Crystal, Space group, System, Theory, Orientationally averaged effective hole mass (harmonic average) [m_0], Strain energy [meV per atom], Uniaxial tensile stress (negative in compression) [GPa]
Ga₃AlN₄, "P3m1, no. 156", -0.75% uniaxial strain along [11-20], r2SCAN, 0.565, 0.591, -2.340